First-principles data

* ZrPdGe (Pnma, #62), r2SCAN-relaxed structure, b < a < c: PBEsol (remark: its Fermi surface is small, so slight doping could change this greatly) Fermi velocity averaged over the Fermi surface 3.16 ×10⁵ m/s
* Re3N (P-6m2, #187), after r2SCAN structural relaxation: PBEsol Fermi velocity averaged over the Fermi surface 6.55 ×10⁵ m/s
* LaAuIn (P-62m, #189), after r2SCAN structural relaxation: HSE06 Fermi velocity averaged over the Fermi surface 5.08 ×10⁵ m/s
* YNb6Sn6 (P6/mmm, #191), after r2SCAN structural relaxation: PBEsol Fermi velocity averaged over the Fermi surface 4.66 ×10⁵ m/s
* cubic BaNbO3, after r2SCAN structural relaxation: r2SCAN Fermi velocity averaged over the Fermi surface 6.81 ×10⁵ m/s
* BaIr2Si2 (P21/c, #14), r²SCAN geometry, b < c < a setting: r2SCAN Fermi velocity averaged over the Fermi surface 3.94 ×10⁵ m/s
* Sr3In4Pb (Cmcm, #63), r2SCAN-relaxed structure, a < b < c: r2SCAN Fermi velocity averaged over the Fermi surface 5.12 ×10⁵ m/s
* B19 MoRh (Pmma, #51), r2SCAN-relaxed structure, b < a < c: PBEsol (remark: the lattice has imaginary phonons at 295 K in one or more functionals) Fermi velocity averaged over the Fermi surface 6.13 ×10⁵ m/s
* PdAsSe (P213, #198), after r2SCAN structural relaxation: PBEsol Fermi velocity averaged over the Fermi surface 4.63 ×10⁵ m/s
* CaZn2Ge2 (I4/mmm), r2SCAN structure: r²SCAN + SOC Fermi velocity averaged over the Fermi surface 7.86 ×10⁵ m/s
* B33 ZrNi, r2SCAN-relaxed structure, a < c < b: HSE06 (remark: the lattice has imaginary phonons at 295 K in one or more functionals) Fermi velocity averaged over the Fermi surface 5.31 ×10⁵ m/s
* Y5Ni2Bi (I4/mcm, #140), after r2SCAN structural relaxation: PBEsol Fermi velocity averaged over the Fermi surface 2.07 ×10⁵ m/s
* alpha-La3Al11, r2SCAN-relaxed structure, a < b < c: r2SCAN Fermi velocity averaged over the Fermi surface 6.57 ×10⁵ m/s
* LuB12 (Fm-3m, #225), after r2SCAN structural relaxation: r²SCAN + SOC Fermi velocity averaged over the Fermi surface 11.2 ×10⁵ m/s
* Lu3Cu4Ge4 (Immm), r2SCAN structure, axes a < b < c: PBEsol Fermi velocity averaged over the Fermi surface 6.23 ×10⁵ m/s
* Sr3Al2Ge2 (Immm, #71), r2SCAN-relaxed structure, a < b < c: HSE06 Fermi velocity averaged over the Fermi surface 5.45 ×10⁵ m/s